* GaS, neutral S-on-Ga antisite defect in a sheet, 36-site supercell: PBE (remark: doubtful) valence band maximum below the vacuum level 6.07 eV
* (100) β-CuAlO₂ surface, 13.0 Å slab: PBEsol+U valence band maximum below the vacuum level 5.30 eV
* (11-20) InAl₂P₃ surface [P3m1], 8.0 Å slab: LDA valence band maximum below the vacuum level 5.77 eV
* (11-20) Ga₃Al₂NP₄ surface [R3m], 3.7 Å slab: PBE valence band maximum below the vacuum level 5.88 eV
* CuInO2 [P3m1], (11-20) surface, 7.0 Å film: PBEsol valence band maximum below the vacuum level 4.68 eV
* GeTe, (11-20) film, about 8 Å thick, with Sn for the outermost Ge: rev-vdW-DF2 valence band maximum below the vacuum level 4.24 eV
* quartz (SiO₂) [P3₂21], (0001) face, 9.2 Å slab: LAK valence band maximum below the vacuum level 8.75 eV [experiment: SiO2 (amorphous): ionisation energy = 9.4 eV]
* (100) tetragonal ZrO₂ surface, 9.1 Å slab: PBEsol valence band maximum below the vacuum level 5.13 eV
* (110) CaH₂ surface [Fm-3m], 5.7 Å slab: r2SCAN valence band maximum below the vacuum level 3.35 eV
* Sn₂Ge₂SSe₃ [Pm], ultrathin sheet, 2L: HSE06@PBE (remark: doubtful) valence band maximum below the vacuum level 5.02 eV
* In₂SeS [R3m], ultrathin sheet, 1 layer thick: BLYP+D3 (remark: doubtful) valence band maximum below the vacuum level 5.84 eV
* NaYbS2 [R-3m], (11-20) surface, 5.9 Å film: HSEsol (remark: 4f levels left out) valence band maximum below the vacuum level 5.25 eV
* rhombohedral Sb₂Te₃, ultrathin sheet, 3L: HSE06 valence band maximum below the vacuum level 4.89 eV
* (10-10) WZ InP surface, 10.7 Å slab: LDA valence band maximum below the vacuum level 5.29 eV [experiment: InP (F-43m): ionisation energy = 5.7 eV (sum of gap and electron affinity)]
* C [Fd-3m], (111) surface, 14.4 Å film, hydrogen-capped: PBE valence band maximum below the vacuum level 3.49 eV
* (11-20) Ba₂ScTaS₆ surface [R-3], 3.5 Å slab: WC valence band maximum below the vacuum level 5.25 eV
* HfZrS4 [C2/m], sheet, 1 layer: PBE+D3(BJ) valence band maximum below the vacuum level 6.37 eV
* (100) In₂AlAs₃ surface [I-4m2], 8.4 Å slab: HSE06@PBE valence band maximum below the vacuum level 5.35 eV
* Hf₄ZrS₁₀, ultrathin sheet: PW91 valence band maximum below the vacuum level 6.37 eV
* (001) In₂MoO₆ surface [P4₂/mnm], 4.8 Å slab: r2SCAN valence band maximum below the vacuum level 5.36 eV
* Bi4AsTe4Cl [C2/m], sheet, 1 layer: PBE+D3 valence band maximum below the vacuum level 4.85 eV
* (110) chalcopyrite ZnSnAs₂ surface, 6.2 Å slab: HSE06 valence band maximum below the vacuum level 5.29 eV
* (100) GaAl₄Sb₅ surface [Imm2], 4.4 Å slab: PBEsol valence band maximum below the vacuum level 5.09 eV
* (010) TiGeO₄ surface [Cmmm], 16.1 Å slab: vdW-DF-cx valence band maximum below the vacuum level 7.73 eV
* antifluorite Na2S [Fm-3m], (111) surface, 15.1 Å film: r2SCAN valence band maximum below the vacuum level 4.18 eV
* (11-20) InGaZnO₄ surface [R3m], 6.6 Å slab: PBEsol valence band maximum below the vacuum level 6.33 eV
* (110) tetragonal SiS₂ surface, 17.1 Å slab: LDA valence band maximum below the vacuum level 6.83 eV
* 4H-SnS₂, ultrathin sheet, 3L: optB86b-vdW valence band maximum below the vacuum level 6.83 eV [experiment: SnS2 (P-3m1): ionisation energy = 6.44 eV (single crystal, 300 K, slight surface contamination, possible band bending, XPS)]
* alpha-quartz GeO2 [P3221], (0001) surface, 9.6 Å film: HSE06@PBE valence band maximum below the vacuum level 9.64 eV
* (100) Cd₂ZnSSe₂ surface [I-4m2], 6.3 Å slab: LDA valence band maximum below the vacuum level 5.74 eV
* (100) In₄GaSb₅ surface [Imm2], 9.1 Å slab: PBEsol valence band maximum below the vacuum level 4.57 eV
* (11-20) Ga₃AlP₃As surface [R3m], 3.9 Å slab: PBEsol valence band maximum below the vacuum level 5.60 eV